First-principles data

KNaAs2H4 (space group C2); r²SCAN+rVV10; orientation-averaged dn/dp: 45.98 10⁻³ per GPa; largest stress-optical coefficient: 49.2 per TPa; highest AO figure of merit for longitudinal acoustic waves: 112.34 10⁻¹⁵ s³/kg; maximum Brillouin figure of merit n⁷p²/(ρv): 788 10⁻⁹ m² s/kg
ferroelectric RbH2PO4; r²SCAN+rVV10; orientation-averaged dn/dp: 12.53 10⁻³ per GPa; largest stress-optical coefficient: 25.1 per TPa; highest AO figure of merit for longitudinal acoustic waves: 6.71 10⁻¹⁵ s³/kg; maximum Brillouin figure of merit n⁷p²/(ρv): 145.8 10⁻⁹ m² s/kg